Relaxed structures from a DFT study of V on Si's site at the perfect 60° dislocation in Si (Fd-3m)

They can include metastable forms and reference structures, such as a clean host or a free molecule. Learned potentials proposed many of the starting structures, and made any amorphous part.

The defect in the dipole's cell (Si575V, charge -1, net moment 2 μB), relaxed in r2SCAN:
576
Lattice="18.2425 -18.9558 -1.0481 21.6862 18.9558 0.6063 0 0 15.3992" pbc="T T T"
Si 23.823 -0.401 -0.183
Si 25.963 0.444 -0.194
Si 17.624 -2.761 -0.063
Si 19.827 -16.2 0.011
Si 22.11 -15.402 0.023
Si 20.046 -6.722 0.049
Si 22.257 -5.926 0.046
Si 15.476 -3.598 0.005
Si 22.101 -3.56 -0.037
Si 24.307 -2.74 -0.018
Si 15.482 -15.431 0.067
Si 15.636 -13.081 0.136
Si 22.274 -13.034 0.071
Si 24.547 -12.271 0.11
Si 17.842 -12.25 0.088
Si 17.888 -9.891 0.106
Si 24.592 -9.876 0.107
Si 20.099 -9.086 0.08
Si 13.498 -6.835 0.144
Si 26.842 -6.648 0.119
Si 15.639 -5.951 0.086
Si 29.074 -3.301 0.146
Si 11.299 -3.18 0.142
Si 13.538 -9.153 0.174
Si 26.847 -9.075 0.164
Si 29.092 -5.758 0.176
Si 11.339 -9.884 0.342
Si 10.894 -0.932 0.33
Si 31.476 -2.613 0.393
Si 32.232 -0.331 0.449
Si 9.127 -6.144 0.482
Si 38.808 -0.422 0.515
Si 34.512 0.397 0.508
Si 6.912 -6.784 0.605
Si 9.145 -3.858 0.587
Si 34.949 2.73 0.732
Si 4.994 -2.747 0.756
Si 30.796 3.84 0.897
Si 33.024 6.766 0.88
Si 5.438 -0.411 0.969
Si 7.712 0.31 1.038
Si 1.154 0.412 0.977
Si 30.809 6.125 1.002
Si 8.402 2.619 1.132
Si 28.596 9.866 1.142
Si 29.057 0.906 1.152
Si 28.642 3.154 1.34
Si 10.844 3.29 1.341
Si 10.842 5.743 1.294
Si 26.439 6.816 1.338
Si 13.087 9.064 1.309
Si 26.397 9.135 1.309
Si 24.301 13.068 1.35
Si 17.677 5.912 1.431
Si 24.296 5.936 1.396
Si 13.095 6.638 1.357
Si 19.888 6.712 1.431
Si 19.834 9.076 1.4
Si 15.349 9.858 1.38
Si 22.046 9.88 1.377
Si 15.382 12.248 1.356
Si 22.094 12.24 1.395
Si 17.656 13.033 1.407
Si 24.461 15.42 1.419
Si 15.623 2.726 1.494
Si 22.31 2.748 1.542
Si 17.832 3.547 1.513
Si 24.46 3.583 1.475
Si 17.867 15.404 1.462
Si 20.143 16.186 1.492
Si 13.976 -0.458 1.673
Si 20.539 -0.413 1.725
Si 16.114 0.389 1.661
Si 22.715 0.406 1.733
Si 27.186 -0.295 1.754
Si 18.757 -15.4 1.946
Si 18.753 -3.568 1.878
Si 25.525 -3.498 1.945
Si 14.374 -2.808 1.924
Si 20.936 -2.761 1.866
Si 16.521 -16.238 1.97
Si 18.928 -13.039 2.002
Si 21.166 -12.238 1.996
Si 21.217 -9.871 2.005
Si 16.793 -9.098 2.036
Si 23.454 -9.081 2.021
Si 16.736 -6.745 2.011
Si 23.416 -6.701 1.984
Si 18.919 -5.929 1.966
Si 25.649 -5.884 2.019
Si 12.364 -3.909 2.045
Si 27.759 -2.615 1.998
Si 14.575 -12.261 2.069
Si 14.61 -9.925 2.096
Si 27.975 -9.919 2.107
Si 30.23 -6.614 2.126
Si 12.434 -6.192 2.122
Si 32.52 -5.874 2.23
Si 10.235 -9.165 2.306
Si 32.631 -3.483 2.277
Si 34.99 -2.761 2.338
Si 31.184 0.725 2.266
Si 10.229 -6.865 2.367
Si 35.503 -0.43 2.433
Si 8.127 -2.952 2.548
Si 37.773 0.381 2.455
Si 5.864 -5.963 2.553
Si 5.941 -3.637 2.65
Si 33.956 3.616 2.673
Si 10.848 -0.899 2.775
Si 31.75 2.946 2.771
Si 34.056 5.944 2.777
Si 2.198 -0.396 2.902
Si 4.484 0.406 2.939
Si 8.571 -0.67 2.958
Si 4.957 2.743 2.995
Si 29.716 6.826 2.978
Si 29.696 9.129 3.037
Si 7.302 3.466 3.06
Si 7.421 5.857 3.092
Si 27.551 6.045 3.244
Si 9.71 6.601 3.196
Si 11.963 9.907 3.216
Si 25.308 9.935 3.228
Si 12.151 2.624 3.321
Si 14.287 5.878 3.304
Si 16.524 6.687 3.347
Si 23.19 6.729 3.319
Si 16.484 9.064 3.31
Si 23.135 9.084 3.295
Si 18.719 9.864 3.325
Si 18.767 12.235 3.328
Si 25.344 12.262 3.261
Si 21.012 13.03 3.332
Si 25.559 2.796 3.418
Si 14.397 3.495 3.383
Si 21.176 3.559 3.446
Si 27.648 3.719 3.372
Si 21.006 5.918 3.363
Si 21.211 15.391 3.4
Si 23.449 16.22 3.379
Si 12.691 0.306 3.502
Si 18.993 2.748 3.46
Si 17.221 -0.423 3.628
Si 19.384 0.401 3.62
Si 23.926 -0.39 3.681
Si 26.094 0.487 3.682
Si 15.485 -3.603 3.85
Si 22.1 -3.555 3.815
Si 17.63 -2.767 3.792
Si 24.312 -2.74 3.838
Si 19.823 -16.197 3.86
Si 15.465 -15.434 3.903
Si 22.105 -15.395 3.871
Si 22.272 -13.029 3.919
Si 17.838 -12.253 3.936
Si 20.098 -9.086 3.929
Si 20.046 -6.721 3.895
Si 15.638 -5.957 3.941
Si 22.259 -5.923 3.895
Si 11.223 -3 3.855
Si 15.629 -13.079 3.973
Si 24.545 -12.266 3.957
Si 17.886 -9.892 3.954
Si 24.592 -9.873 3.954
Si 26.848 -9.074 4.012
Si 13.51 -6.874 4.049
Si 26.838 -6.648 3.966
Si 29.089 -5.761 4.024
Si 29.079 -3.311 3.972
Si 13.541 -9.184 4.054
Si 11.336 -9.906 4.199
Si 31.512 -2.645 4.19
Si 32.061 -0.305 4.205
Si 9.136 -6.099 4.319
Si 34.407 0.406 4.324
Si 6.923 -6.757 4.446
Si 9.139 -3.8 4.411
Si 38.808 -0.431 4.367
Si 5.023 -2.748 4.625
Si 34.923 2.732 4.563
Si 33.014 6.742 4.739
Si 1.136 0.417 4.819
Si 30.8 3.79 4.778
Si 5.541 -0.422 4.861
Si 30.799 6.087 4.868
Si 7.884 0.29 4.976
Si 8.436 2.626 4.993
Si 28.599 9.89 4.986
Si 10.849 5.75 5.149
Si 26.426 6.855 5.133
Si 26.394 9.166 5.129
Si 10.859 3.299 5.199
Si 24.296 5.943 5.24
Si 13.099 6.639 5.209
Si 13.089 9.065 5.161
Si 15.346 9.863 5.222
Si 22.048 9.878 5.229
Si 22.096 12.239 5.248
Si 15.387 12.257 5.214
Si 24.308 13.063 5.212
Si 15.613 2.725 5.341
Si 28.717 2.981 5.328
Si 24.448 3.589 5.328
Si 17.676 5.904 5.285
Si 19.887 6.708 5.285
Si 19.835 9.075 5.252
Si 17.663 13.019 5.26
Si 17.831 15.386 5.309
Si 24.483 15.418 5.288
Si 20.119 16.184 5.325
Si 22.301 2.754 5.384
Si 17.829 3.538 5.366
Si 13.844 -0.503 5.496
Si 16.01 0.377 5.496
Si 22.712 0.411 5.547
Si 20.549 -0.414 5.554
Si 18.752 -3.573 5.731
Si 20.931 -2.763 5.714
Si 27.248 -0.32 5.678
Si 16.505 -16.235 5.813
Si 18.749 -15.404 5.795
Si 21.163 -12.242 5.847
Si 23.413 -6.705 5.833
Si 18.925 -5.931 5.816
Si 12.292 -3.74 5.809
Si 25.535 -3.507 5.791
Si 14.377 -2.812 5.763
Si 18.923 -13.043 5.852
Si 14.592 -12.278 5.924
Si 21.214 -9.873 5.855
Si 16.797 -9.098 5.887
Si 23.453 -9.085 5.871
Si 16.742 -6.743 5.861
Si 12.386 -6.065 5.938
Si 25.648 -5.891 5.871
Si 27.786 -2.641 5.851
Si 14.626 -9.952 5.956
Si 27.975 -9.914 5.958
Si 30.228 -6.609 5.98
Si 10.238 -9.146 6.147
Si 32.519 -5.868 6.086
Si 32.637 -3.476 6.121
Si 10.22 -6.844 6.207
Si 34.987 -2.758 6.192
Si 35.461 -0.42 6.249
Si 31.374 0.651 6.225
Si 37.751 0.382 6.288
Si 5.883 -5.959 6.409
Si 8.193 -2.952 6.42
Si 29.095 0.88 6.411
Si 5.992 -3.63 6.513
Si 34 3.62 6.537
Si 31.812 2.934 6.638
Si 34.071 5.946 6.632
Si 2.171 -0.394 6.73
Si 4.441 0.417 6.747
Si 4.953 2.748 6.836
Si 29.706 6.851 6.82
Si 8.774 -0.727 6.915
Si 7.301 3.481 6.9
Si 7.42 5.867 6.937
Si 29.699 9.15 6.879
Si 9.709 6.607 7.044
Si 27.574 3.889 7.138
Si 27.502 6.172 7.061
Si 23.142 9.084 7.146
Si 11.964 9.91 7.067
Si 25.327 9.91 7.088
Si 25.363 12.247 7.116
Si 12.154 2.594 7.18
Si 14.395 3.485 7.236
Si 14.284 5.871 7.156
Si 21.015 5.916 7.214
Si 16.519 6.688 7.194
Si 23.2 6.731 7.17
Si 16.479 9.068 7.156
Si 18.717 9.86 7.176
Si 18.765 12.229 7.186
Si 21.006 13.027 7.182
Si 21.18 15.388 7.241
Si 23.42 16.224 7.216
Si 18.998 2.744 7.31
Si 25.559 2.795 7.254
Si 21.181 3.555 7.3
Si 17.22 -0.42 7.444
Si 12.754 0.279 7.425
Si 23.82 -0.401 7.514
Si 19.397 0.397 7.451
Si 25.959 0.446 7.503
Si 17.622 -2.762 7.637
Si 19.822 -16.202 7.709
Si 22.108 -15.403 7.721
Si 20.044 -6.724 7.747
Si 22.254 -5.927 7.744
Si 15.474 -3.599 7.706
Si 22.092 -3.562 7.657
Si 24.296 -2.741 7.672
Si 15.481 -15.435 7.767
Si 15.634 -13.084 7.835
Si 22.273 -13.034 7.77
Si 17.84 -12.252 7.788
Si 24.547 -12.271 7.81
Si 17.887 -9.893 7.805
Si 24.593 -9.876 7.806
Si 20.097 -9.087 7.779
Si 13.497 -6.835 7.844
Si 26.84 -6.648 7.818
Si 15.638 -5.952 7.785
Si 29.088 -3.303 7.834
Si 11.301 -3.18 7.842
Si 13.538 -9.153 7.874
Si 26.848 -9.074 7.864
Si 29.093 -5.758 7.883
Si 11.339 -9.884 8.042
Si 31.544 -2.641 8.046
Si 10.896 -0.932 8.031
Si 32.229 -0.328 8.15
Si 9.127 -6.143 8.182
Si 38.794 -0.426 8.214
Si 34.506 0.393 8.22
Si 6.912 -6.783 8.305
Si 9.147 -3.858 8.288
Si 34.948 2.73 8.43
Si 4.998 -2.747 8.453
Si 30.794 3.84 8.598
Si 33.023 6.766 8.581
Si 5.44 -0.411 8.667
Si 7.714 0.31 8.736
Si 1.146 0.411 8.674
Si 30.808 6.126 8.702
Si 8.403 2.62 8.831
Si 28.596 9.867 8.843
Si 29.054 0.906 8.86
Si 28.64 3.155 9.041
Si 10.844 3.291 9.04
Si 10.843 5.745 8.994
Si 26.438 6.817 9.039
Si 13.087 9.063 9.012
Si 26.397 9.135 9.009
Si 24.302 13.067 9.049
Si 17.679 5.908 9.128
Si 24.296 5.936 9.096
Si 13.095 6.637 9.057
Si 19.888 6.711 9.131
Si 19.835 9.076 9.101
Si 15.344 9.863 9.071
Si 22.047 9.878 9.076
Si 22.094 12.238 9.095
Si 15.384 12.259 9.073
Si 17.66 13.023 9.115
Si 24.467 15.419 9.114
Si 15.624 2.725 9.193
Si 22.31 2.748 9.241
Si 17.833 3.544 9.212
Si 24.46 3.583 9.175
Si 17.822 15.392 9.174
Si 20.115 16.186 9.179
Si 13.976 -0.458 9.373
Si 20.538 -0.414 9.424
Si 27.177 -0.292 9.449
Si 16.115 0.388 9.361
Si 22.714 0.405 9.432
Si 18.756 -15.401 9.646
Si 18.752 -3.569 9.577
Si 25.513 -3.503 9.623
Si 14.375 -2.809 9.626
Si 20.936 -2.762 9.565
Si 16.519 -16.24 9.672
Si 18.927 -13.041 9.702
Si 21.165 -12.24 9.695
Si 21.216 -9.872 9.704
Si 16.793 -9.099 9.736
Si 23.453 -9.083 9.72
Si 16.735 -6.745 9.711
Si 23.413 -6.704 9.681
Si 18.919 -5.929 9.665
Si 25.644 -5.887 9.717
Si 12.364 -3.909 9.746
Si 27.738 -2.614 9.673
Si 14.575 -12.263 9.768
Si 14.61 -9.927 9.795
Si 27.973 -9.921 9.809
Si 30.226 -6.617 9.834
Si 12.434 -6.192 9.822
Si 32.517 -5.879 9.948
Si 10.235 -9.165 10.006
Si 32.619 -3.489 9.989
Si 31.182 0.711 9.979
Si 10.229 -6.865 10.067
Si 34.98 -2.765 10.067
Si 35.499 -0.434 10.143
Si 8.127 -2.952 10.247
Si 37.77 0.378 10.159
Si 5.864 -5.963 10.253
Si 5.941 -3.636 10.348
Si 33.959 3.612 10.374
Si 10.848 -0.899 10.475
Si 31.754 2.938 10.464
Si 34.056 5.942 10.476
Si 2.197 -0.397 10.596
Si 4.483 0.406 10.635
Si 8.571 -0.67 10.658
Si 4.956 2.743 10.693
Si 29.716 6.826 10.678
Si 29.697 9.129 10.738
Si 7.301 3.465 10.758
Si 7.421 5.856 10.791
Si 27.551 6.045 10.944
Si 9.709 6.6 10.895
Si 11.961 9.905 10.918
Si 25.308 9.935 10.928
Si 12.151 2.624 11.021
Si 14.287 5.877 11.003
Si 16.524 6.685 11.039
Si 23.19 6.729 11.019
Si 16.484 9.061 11.001
Si 23.135 9.083 10.995
Si 18.719 9.864 11.025
Si 18.766 12.236 11.043
Si 25.343 12.262 10.96
Si 21.011 13.03 11.031
Si 25.559 2.796 11.118
Si 14.398 3.494 11.082
Si 21.176 3.559 11.147
Si 27.648 3.72 11.073
Si 21.006 5.918 11.063
Si 21.206 15.391 11.084
Si 23.446 16.22 11.067
Si 12.691 0.305 11.201
Si 18.994 2.747 11.16
Si 17.222 -0.424 11.328
Si 19.386 0.4 11.321
Si 23.925 -0.391 11.379
Si 26.092 0.488 11.383
Si 22.103 -3.555 11.511
Si 17.633 -2.767 11.493
Si 24.317 -2.741 11.532
Si 19.826 -16.197 11.559
Si 15.465 -15.433 11.605
Si 22.106 -15.395 11.569
Si 22.272 -13.03 11.618
Si 17.839 -12.252 11.635
Si 20.099 -9.085 11.628
Si 20.047 -6.72 11.595
Si 15.638 -5.958 11.641
Si 22.26 -5.923 11.594
Si 15.487 -3.603 11.55
Si 29.021 -3.306 11.632
Si 11.222 -3 11.555
Si 15.629 -13.079 11.673
Si 24.544 -12.268 11.656
Si 17.887 -9.892 11.654
Si 24.589 -9.876 11.653
Si 26.843 -9.079 11.713
Si 13.511 -6.875 11.749
Si 26.832 -6.653 11.664
Si 29.076 -5.763 11.725
Si 13.542 -9.185 11.754
Si 31.382 -2.664 11.841
Si 11.336 -9.908 11.898
Si 32.064 -0.337 11.917
Si 9.136 -6.098 12.019
Si 34.41 0.397 12.039
Si 6.922 -6.757 12.146
Si 9.137 -3.8 12.111
Si 38.817 -0.429 12.068
Si 5.019 -2.748 12.322
Si 34.924 2.725 12.264
Si 33.014 6.74 12.439
Si 1.141 0.417 12.515
Si 30.805 3.781 12.475
Si 5.539 -0.423 12.558
Si 30.8 6.079 12.565
Si 7.882 0.289 12.675
Si 8.435 2.625 12.692
Si 28.599 9.89 12.685
Si 10.848 5.747 12.848
Si 26.426 6.856 12.834
Si 26.393 9.167 12.829
Si 10.858 3.298 12.898
Si 24.296 5.943 12.94
Si 13.098 6.638 12.908
Si 13.088 9.063 12.863
Si 15.351 9.852 12.912
Si 22.047 9.88 12.928
Si 15.384 12.237 12.926
Si 22.095 12.241 12.948
Si 24.307 13.064 12.911
Si 15.613 2.726 13.041
Si 28.719 2.978 13.026
Si 24.45 3.588 13.029
Si 17.674 5.908 12.983
Si 19.886 6.709 12.984
Si 19.834 9.075 12.952
Si 17.655 13.028 12.968
Si 17.856 15.397 13.029
Si 24.477 15.419 12.982
Si 20.135 16.182 13.013
Si 22.302 2.753 13.084
Si 17.829 3.541 13.064
Si 13.845 -0.503 13.196
Si 16.011 0.377 13.196
Si 22.715 0.41 13.248
Si 20.551 -0.414 13.255
Si 18.758 -3.572 13.431
Si 20.939 -2.762 13.416
Si 27.246 -0.321 13.377
Si 16.527 -16.211 13.514
Si 18.764 -15.39 13.495
Si 21.169 -12.236 13.547
Si 23.415 -6.704 13.533
Si 18.927 -5.931 13.516
Si 12.292 -3.74 13.509
Si 25.535 -3.506 13.491
Si 14.377 -2.812 13.462
Si 27.778 -2.641 13.549
Si 18.93 -13.034 13.552
Si 14.592 -12.278 13.624
Si 21.217 -9.87 13.555
Si 16.799 -9.097 13.587
Si 23.455 -9.083 13.571
Si 16.744 -6.742 13.561
Si 12.386 -6.065 13.638
Si 25.649 -5.89 13.571
Si 14.627 -9.952 13.655
Si 27.965 -9.93 13.657
Si 30.215 -6.634 13.675
Si 10.239 -9.147 13.846
Si 32.492 -5.91 13.778
V 32.649 -3.432 13.803
Si 10.22 -6.845 13.906
Si 35.064 -2.68 13.907
Si 31.377 0.644 13.924
Si 35.532 -0.384 13.952
Si 37.788 0.421 13.99
Si 5.881 -5.959 14.108
Si 8.189 -2.951 14.12
Si 29.098 0.875 14.105
Si 5.985 -3.628 14.213
Si 34 3.618 14.237
Si 31.814 2.927 14.338
Si 34.072 5.944 14.331
Si 2.173 -0.394 14.429
Si 4.441 0.416 14.447
Si 4.952 2.746 14.535
Si 29.707 6.847 14.517
Si 8.772 -0.727 14.615
Si 7.298 3.476 14.599
Si 7.415 5.861 14.636
Si 29.699 9.147 14.578
Si 9.702 6.598 14.744
Si 27.577 3.888 14.836
Si 27.503 6.171 14.76
Si 23.14 9.086 14.846
Si 11.944 9.898 14.764
Si 25.325 9.911 14.787
Si 25.361 12.248 14.816
Si 12.153 2.593 14.879
Si 14.394 3.485 14.936
Si 14.283 5.871 14.856
Si 21.014 5.916 14.913
Si 16.517 6.689 14.894
Si 23.199 6.732 14.87
Si 16.477 9.068 14.856
Si 18.715 9.862 14.875
Si 18.764 12.23 14.886
Si 21.005 13.028 14.881
Si 21.185 15.389 14.939
Si 23.421 16.225 14.914
Si 18.997 2.747 15.01
Si 25.562 2.794 14.955
Si 21.181 3.556 15
Si 17.221 -0.419 15.144
Si 12.753 0.279 15.124
Si 19.397 0.4 15.151
